DFT results

r²SCAN+rVV10 gives La6GeTe5 (C2/m) an elastic constant C11 of 98.6 GPa, an elastic constant C12 of 31.7 GPa, an elastic constant C13 of 48.0 GPa, an elastic constant C22 of 97.8 GPa, an elastic constant C23 of 47.8 GPa and an elastic constant C33 of 81.1 GPa.